Calculated properties

DFT-PBEsol predicts that HfNbCN (space group R3m) (-1.5% uniaxial strain along [0001]) has an atomic volume of 11.2 Å³ per atom.
PBE+D3(BJ) gives MgSn5O6 (space group P4mm, #99) (ε_biax = -1.5% in the (001) plane) an atomic volume of 17.1 Å³ per atom.